Simulation summary

r2SCAN+rVV10 gives a 3-layer stack of GaSe in AbbA BccB CbbC stacking (sites lettered from the bottom, anions in capitals) (remark: not checked against measurements) a wavefunction weight on layer 2 from the bottom at the conduction band edge E_c of 41 % and a wavefunction weight on layer 3 from the bottom at the conduction band edge E_c of 28 %.